When the etch step (*O)3Si(OCH3) + HCl(g) → (*O)2SiCl(OCH3) + *OH (HCl breaking the Si-O back bond) on α-cristobalite SiO2(101) at a single-silanol coverage of 4.9 groups/nm² (supercell cross-section 1.63 nm²) is calculated with r²SCAN+rVV10 (remark: charges from the smooth valence density), the overall Bader (AIM) charge on the atoms of gas-phase origin at the TS geometry is -0.07 e and the net Bader charge on the atoms originating from the gas, with the products adsorbed is -0.06 e.